r2SCAN predicts that CdPbF4 in P4/mmm, No. 123 has a bulk modulus of 93 GPa.
r2SCAN gives CdRuLuH6 in F-43m, No. 216 a formation energy of -0.29 eV/atom.
r2SCAN predicts that PbPdLi2 in F-43m, No. 216 has a net magnetic moment of 0.00 μB/atom.
r²SCANh gives BeHF in Pna21, No. 33 a formation energy of -1.77 eV/atom.